First-principles data

When a slab model of the (110) surface of Al1 Ca3 Mg2 (around 11 angstroms thick, outermost calcium swapped out for barium) is calculated with r2SCAN, the work function is 2.22 eV.